Calculated properties

Task: estimate the DFT (r2SCAN) result for Zr6Co16Ge7 (space group Fm-3m).
Answer: maximum atomic magnetic moment μ_max 1.37 μB, saturation magnetization 0.00 T, absolute spin polarisation at the Fermi level 0.00 % and magnetic energy difference ΔE = E_other − EFM (lowest-energy other order) -43 meV per magnetic atom

Task: estimate the DFT (r2SCAN) result for the (0001) surface of CuHf2N3 (space group R-3m) (remark: may be polar).
Answer: surface energy σ 1.78 J/m2

Task: estimate the r2SCANh result for O40 Po1 Sr16 W7 (space group P1).
Answer: V/N 13.9 Å^3/atom

Q: What does DFT (r2SCAN) give for Ni2 Ru1 V5 (space group P4/mmm)?
A: The incompressibility is 208 GPa.

Task: estimate the DFT (r2SCAN) result for Br1 Mo3 S3(011̄2) (space group R3̄).
Answer: vacuum work function 4.97 eV

Task: estimate the DFT (r2SCAN) result for Mg1 S4 Sb2(1 0 1) (space group Pnma).
Answer: surface energy σ 0.27 J/m2

Q: What does G0W0 from r2SCAN give for Ge3 Se14 Sm6 (space group P3) (remark: 4f levels left out)?
A: The computed Eg^G₀W₀ is 1.94 eV.

Task: estimate the DFT (r2SCAN) result for Ga2 Ni1 Rh1 Sr1(0 0 1) (space group P4/nmm) (remark: on the first side of (001), next to Ni and Sr).
Answer: EFS(CH₄ dissociation, adjacent fragments, r²SCAN) -0.24 eV